1. KCuH2 in R-3m: DFT (r2SCAN) crystallographic density Dx 2.13 g/cm³, signed distance to the hull of all other phases (positive above) 173 meV atom⁻¹, cohesion energy 2.38 eV/atom
2. orthorhombic SrMg5Sn3 in Amm2: DFT (r2SCAN) calculated E_gap 0.00 eV
3. cubic CsInBr3 in Fm-3m: r²SCAN+rVV10 electron density-of-states effective mass 0.65 m₀, m*e along the lightest axis 0.24 m₀, electron effective mass in the heaviest direction 0.24 m₀, energy separation to the next conduction band at the CBM 3.73 eV, hole density-of-states effective mass 2.77 m₀, smallest principal effective mass of holes 0.51 m₀
4. trigonal Cs2TeBr6 in P-3m1: HSE06 with spin-orbit coupling difference between the direct and fundamental band gaps (HSE06+SOC) 0.32 eV, HSE06 band gap reduction due to spin-orbit coupling 0.13 eV
5. tetragonal LiInO2 in I41/amd: DFT-PBE low-frequency dielectric constant 26.4
6. tetragonal CdGa2SiN4 in I-42m: DFT (r2SCAN) effective mass of electrons 0.24 m₀
7. cubic NaZrTcH6 in F-43m: DFT (LDA) crystallographic density Dx 4.98 g/cm³
8. SrGeSe2 in Cc: hybrid DFT (HSE06) calculated minimum vertical gap between the valence and conduction bands 2.10 eV